Computed values

- tetragonal α-cristobalite SiO2(101) slab covered by 2.4 OSi(CH3)3 and 2.4 OH per nm², etch step (*O)Si(CH3)3 + HBr(g) → (*O)SiBr(CH3)2 + CH4(g) (HBr replacing CH3), 1.63 nm² cell: transition-state theory on RPBE//r²SCAN+rVV10 (remark: r2SCAN+rVV10 missed its lab check on barriers) log10 of the pseudo-first-order rate constant in s⁻¹ per free site, from the gas at 1 Torr and 25 °C -23.3, log10 of the pseudo-first-order rate constant in s⁻¹ per free site, from the gas at 1 Torr and 250 °C -12.3, log10 of the pseudo-first-order rate constant in s⁻¹ per free site, from the gas at 1 Torr and 600 °C -6.3
- H-covered Si(001)-2×1, reaction Si3H8(g) + H* → SiH3* + Si2H6(g) (exchange with a surface group; the molecule's Si atom gives one of its own H atoms to the leaving group, and takes the surface's) at a surface Si atom, 2.36 nm² cell: transition-state theory on RPBE//r²SCAN+rVV10 (remark: not checked against measurements) lg(r/s⁻¹) per free surface site, gas → TS, 1 Torr, 400 °C -14.5, lg(r/s⁻¹) per free surface site, gas → TS, 1 Torr, 600 °C -10.9, lg(r/s⁻¹) per free surface site, gas → TS, 1 Torr, 800 °C -8.5, lg(r/s⁻¹) per free surface site, gas → TS, 1 Torr, 1000 °C -6.9
- clean Si(001)-2×1, with its top two layers of Ge, reaction SiH2Cl2(g) → SiHCl2* + H* (dissociative adsorption) at the two atoms of one dimer (bare Ge and bare Ge), 2.36 nm² cell: transition-state theory on RPBE//r²SCAN+rVV10 (remark: r2SCAN+rVV10 missed its lab check on barriers) lg(r/s⁻¹) per free surface site, gas → TS, 1 Torr, 400 °C -5.7, lg(r/s⁻¹) per free surface site, gas → TS, 1 Torr, 600 °C -4.1, lg(r/s⁻¹) per free surface site, gas → TS, 1 Torr, 800 °C -3.0, lg(r/s⁻¹) per free surface site, gas → TS, 1 Torr, 1000 °C -2.2